(001)-oriented silicon with a chemisorbed chlorine adlayer (2×1 reconstruction), reaction GeCl2(g) + Cl* → GeCl3* (insertion in a surface bond) at a surface Ge atom next to Si, 2.36 nm² cell; r2SCAN+rVV10; transition-state shift in the cell's outward dipole with respect to the surface before the reaction step: -0.24 e Å; Hirshfeld charge on the reacting Cl atom in the transition state: -0.11 e; change in the cell's outward dipole (with the products adsorbed, from the surface before the step): -0.05 e Å
rock salt Al0.75Sc0.25N with Zr on 18.8% of the cation sites and compensating vacancies on 6.25% of the cation sites, stress-free, one quasi-random Al24Sc12Zr9N48 cell; DFT (PBEsol) (remark: the same calculation in HSE06 missed its lab check); calculated E_g (counting any defect levels): 0.61 eV
Cu-doped Σ19 (116)[1-10] symmetric tilt grain boundary in bcc Mo, one solute atom per 0.61 nm²; DFT (PBEsol) (remark: only its sign in r2SCAN was checked against measurements); free-surface minus interface segregation energy per solute atom (Rice-Wang, negative = embrittling), with the most stable site on either fracture surface: -0.39 eV
non-plasma ALD of ruthenium on (0001)-oriented ruthenium with N2H4 dosed after each Ru(C6H6)(tmm) pulse, doses: 10 Pa for 2 s then 100 Pa for 10 s, with 5 s purges, tmm: trimethylenemethane; a mean-field microkinetic model on optB88-vdW//rev-vdW-DF2 (worse than guessing on published processes) (remark: this model missed its lab check; the model has no sink for the precursor's carbon, so any that stays limits growth; no growth of Ru, with solid C favoured; that may be false, as this functional puts deposition too far uphill); net GPC (Ru, 100 °C): 0.00 atoms/nm²; net GPC (Ru, 200 °C): 0.00 atoms/nm²
gaseous GeH(NH2)3⁺, doublet, cation of: triaminogermane; ωB97X-D3(BJ); ZPVE: 2.306 eV
non-crystalline In–Ga–Zn oxide with [In]:[Ga]:[Zn] = 1:3:2, O atom (neighbours Ga at 1.83 Å (which has 4 O), Zn at 1.94 Å (4 O), Ga at 2.07 Å (5 O), In at 2.43 Å (6 O)), defect-free, quenched sample 4, 1 eV broadening, energy scale calibrated to ZnO's measured peak; LAK with a full core hole on r2SCAN geometries (remark: such values missed their lab check; a learned potential made the glass); O K-edge XANES onset energy at σ = 0.25 Mb: 532.48 eV; absorption-weighted mean photon energy ⟨E⟩ at the O K edge from 528 to 548 eV: 538.54 eV; location of the 1st of 3 maxima in the O K-edge absorption cross-section: 534.7 eV; hν at the 2nd of 3 O K-edge absorption maxima: 542.7 eV; energy of the 3rd of 3 absorption maxima at the oxygen K edge: 545.2 eV
Zr2Si (dizirconium silicide) (space group I4/mcm, tetragonal); PBEsol + Boltzmann transport (remark: the same calculation in r2SCAN missed its lab check); EMFP at 295 K, ∥ a (ρλ product / phonon-limited resistivity): 8.62 nm; electron mean free path λ along c at 295 K, from the ρλ product and the phonon-limited resistivity: 10.1 nm; a-axis electron mean free path at 295 K (current-weighted average): 9.35 nm; c-axis electron mean free path at 295 K (current-weighted average): 11.0 nm
PtF5 (platinum pentafluoride) (space group P21/c, monoclinic); r2SCAN+rVV10//rev-vdW-DF2 (remark: open d shells are described poorly without a U; only collinear orders in a small cell were searched); M_tot per f.u.: 1 Bohr magnetons; max. atomic moment: 0.45 Bohr magnetons
low-cristobalite SiO2(101) with 4.9 single silanol groups per square nanometre, reaction O-Hf(C5H5)(NMe2)2* + O3 → O-Hf(C5H5)(NMe2)(NMeCH2-OOOH)* (oxidant's insertion; following O-H* + HfCp(NMe2)3 → O-Hf(C5H5)(NMe2)2* + HNMe2; the grafted Hf is bonded to one O of the surface), 1.63 nm² cell; r2SCAN+rVV10 (remark: an electron probably moves on adsorption; the surface has already gained unpaired spins); ΔE_ZPE of the intrinsic activation barrier (adsorbed state → TS): -0.05 eV; ZPE contribution to the adsorption energy of the precursor state before reaction: 0.02 eV
diamond cubic Si (space group Fd-3m), interstitial C next to interstitial C, charge -1, C2h symmetry, local vibrational mode: the 5th highest of 5, mostly of atoms other than the defect's C and C; r2SCAN meta-GGA; kinetic energy distribution (KED) fraction for one silicon atom 1.81 Å from the defect's carbon: 0.39; kinetic energy distribution (KED) fraction for one silicon atom 1.79 Å from the defect's carbon: 0.30; kinetic energy distribution (KED) fraction for one silicon atom 1.76 Å from the defect's carbon: 0.17
a Si dangling bond (backed by two C and one N) with added H near the interface of nitrided SiO2 on 4H-SiC(11-20), 0.7 Å into the 4H-SiC from interface 2; HISS (remark: one site in one model; shallow levels aren't counted; a lower structure may be missing); stable charge state q for all Fermi levels in the 4H-SiC gap: 0.00 e
low-density amorphous structure of InGaZnO4 at 5.24 grams per cubic centimetre, O atom (bonded to 1 In, 1 Ga and 1 Zn at 1.84 to 2.02 Å), defect-free, quenched sample 8; r2SCAN with semicore states (remark: such values missed their lab check; a learned potential made the glass); C_Q(¹⁷O): 5.25 MHz
dissociative electron capture by gaseous IrCl2Br to give IrClBr⁻ and atomic chlorine; B2GP-PLYP-D3(BJ)//ωB97X-D3(BJ) (remark: not checked against measurements); thermochemical reaction threshold ΔE(0 K): -0.52 eV
an adatom of Ag on free-standing monolayer 2H-MoS2; HSE06 hybrid DFT (remark: such values missed their lab check); trap level E_t − E_v (+1/0): 1.36 eV; trap depth E_c − E_t (+1/0): 0.86 eV; defect level ε(+1/0) with respect to the vacuum level: -5.01 eV
TaCp(NH)(CO)2 adsorbed on N-terminated ε-TaN(10-11); rev-vdW-DF2 (remark: some starts fell apart, so it may be short-lived); longest C-C bond length in the adsorbate: 1.43 Å; longest C–O bond in the adsorbed species: 1.42 Å; d(Ta–N) in the adsorbate: 2.14 Å
N_O in amorphous In-Ga-Zn-O (In:Ga:Zn = 1:1:2), at an O site originally bonded to Ga at 1.83 Å, Zn at 1.95 Å, Zn at 1.97 Å, Zn at 2.05 Å; HSE06 hybrid DFT (remark: a learned potential made the glass; not checked against measurements, and a related check on crystals missed; one site in one model); energy change on filling the oxygen vacancy from ½N2 (charge 0 before and -1 after, Fermi level at the conduction band edge, negative if favourable): -0.03 eV; energy change on filling the oxygen vacancy from ½N2 (charge +2 before and -1 after, Fermi level at the conduction band edge, negative if favourable): -0.84 eV
hcp Ru(0001) / D019 Al3Y(0001) junction, listed from the bottom up, matched at 16:3 surface cells, strained by up to 0.4%, each crystal's close-packed rows turned from the last one's by 30°; r2SCAN + Landauer transport (remark: this method missed its lab check on sharp joins of pure metals; an idealized interface); AR: 1.71 fΩ m²; average reflection probability R for electrons incident from the lower Ru side: 79.1 %; mean electron reflection probability for incidence from the upper Al3Y: 39.3 %; Landauer G/A: 0.3453 ×10¹⁵ S/m²
clean TiN(100), tricarbonyl(trimethylenemethane)ruthenium adsorbed on a full inhibitor layer of butyltrihydroxysilane (bound by Si(nBu)(OH)3 → SiC4H11O3* + ½ H2; 5.6 per nm²), 1.78 nm² cell; r2SCAN+rVV10 (remark: its electronic state is in doubt); shortest distance from the molecule's Ru to an inhibitor's H: 3.27 Å; h(Ru) of the precursor above the uppermost heavy atom of the unperturbed layer: 3.9 Å; Bader charge of the adsorbate: 0.00 e
baddeleyite-type hafnium oxide, Er incorporated on the Hf sublattice; DD-RSH-CAM; shortest Er–O separation, defect charge +1: 2.16 Å; off-center displacement of Er (charge state +1): 0.19 Å; shortest Er–O separation, defect charge -1: 2.17 Å; off-center displacement of Er (charge state -1): 0.04 Å
cubic diamond (carbon), Nb on a lattice site, charge +1, Nb relaxed off the site, no free-carrier scattering; PBEsol (partly with r2SCAN force constants) + T-matrix and Boltzmann transport (remark: the same calculation in r2SCAN missed its lab check on dopants that give free carriers; from a small supercell, whose images affect the defect strongly); n_defect for a 10% reduction in κ_L at 300 K: 9.6e+17 cm^-3; n_defect for a 50% reduction in κ_L at 300 K: 1.4e+19 cm^-3
isolated Y⁰–In⁰ atom pair, lowest electronic state found, head-on collision, by centre-of-mass energy; scalar-relativistic PBE0 (remark: not checked against measurements); distance of closest approach r_0 at E = 1000 eV: 0.692 Å; distance of closest approach r_0 at E = 3000 eV: 0.487 Å
sinoite (disilicon dinitride oxide), interstitial Fe atom; HSE06 hybrid DFT (remark: a lower state may be missing; less sure for a partly filled d or f shell; the host's gap may be too narrow; this method missed its lab check); trap level E_t − E_v (+2/+1): 2.52 eV; trap depth E_c − E_t (+2/+1): 4.08 eV; trap level E_t − E_v (+1/-1): 4.77 eV; trap depth E_c − E_t (+1/-1): 1.83 eV; trap level E_t − E_v (-1/-2): 5.72 eV; trap depth E_c − E_t (-1/-2): 0.88 eV
amorphous gallium zinc oxide with an atomic Ga:Zn ratio of 1:1, O atom (bonded to 1 Ga and 3 Zn; 3.68 Å from the defect) at an O vacancy (charge +2; the missing O was bonded to 1 Ga and 3 Zn; nearest metals Ga at 2.1 Å, Zn at 2.2 Å, Zn at 2.2 Å, Zn at 2.2 Å and Ga at 3.0 Å); r2SCAN meta-GGA (remark: not checked against measurements; a learned potential made the glass; includes a lasting rearrangement of the glass; without the cell's charged background, about 0.2 eV higher per unit of positive charge; with the core hole its sign may differ); initial-state O 1s binding energy relative to the average for oxygen in the defect-free film: 0.22 eV; O 1s binding energy shift in the initial-state approximation, relative to the same atom without the defect: 0.04 eV
the gas-phase dissociative ionization e⁻ + HfOF2 → HfOF + F⁺ + 2 e⁻; PBE0-D3(BJ)//ωB97X-D3(BJ) (remark: not checked against measurements); thermochemical reaction threshold ΔE(0 K): 23.58 eV